Formula  Theory  Remark  Result
Y2C(0001) on top of Pb(111)  r2SCAN+rVV10  -  work of separation 2.01 J m-2; shortest nearest-neighbor distance across the interface 3.36 Å; ΔΦ (film relative to the substrate) 0.441 eV
R-3c Al2O3(01-12) on Fm-3m TbN(100)  r2SCAN+rVV10  -  work of separation 3.04 J m-2; shortest nearest-neighbor distance across the interface 2.05 Å; interface dipole 1.32 eV
trigonal SiO2(10-11) on top of Si2CN4(100), fit 2  r2SCAN+rVV10  -  work of separation 2.49 J m-2; shortest nearest-neighbor distance across the interface 1.61 Å; interface dipole -0.424 eV
SiO2(001) [P41212] on top of ScTaO4(110), fit 2  r2SCAN+rVV10  -  work of separation 1.49 J m-2; shortest nearest-neighbor distance across the interface 1.63 Å; interface dipole 1.11 eV
Cu(111) on top of YGe(010)  r2SCAN+rVV10  -  work of separation 2.62 J m-2; shortest nearest-neighbor distance across the interface 2.41 Å; ΔΦ (film relative to the substrate) 0.594 eV
ZnGa2O4(110) on top of Ge(110), fit 2  r2SCAN+rVV10  -  work of separation 1.41 J m-2; shortest nearest-neighbor distance across the interface 1.86 Å; interface dipole -0.618 eV
In(110) on top of cubic ZnS(110), fit 2  r2SCAN+rVV10  this method failed a lab check: work of separation  work of separation 0.494 J m-2
BaNbO3(110) on top of Mo3Ge(110)  r2SCAN+rVV10  -  work of separation 2.31 J m-2; shortest nearest-neighbor distance across the interface 1.93 Å; ΔΦ (film relative to the substrate) -0.774 eV
Ir(001) on Sr-ended SrZrO3(010) (orthorhombic perovskite structure)  r2SCAN+rVV10  this method failed a lab check: a work of adhesion's change between two substrates  work of separation 1.41 J m-2; W_adh (upper limit 2 × metal surface energy) 1.41 J m-2; Young contact angle θY 127 °
F-43m GaSb(110) on R-3m CaCN2(01-12)  r2SCAN+rVV10  -  work of separation 0.360 J m-2; shortest nearest-neighbor distance across the interface 2.07 Å; interface dipole 0.656 eV
hexagonal CdSe(11-20) on top of PtS(112)  r2SCAN+rVV10  -  work of separation 0.862 J m-2; shortest nearest-neighbor distance across the interface 2.45 Å; interface dipole -0.222 eV
Ti2O(0001) on top of Li3P(0001), fit 3  r2SCAN+rVV10  this method failed a lab check: work of separation  work of separation 1.32 J m-2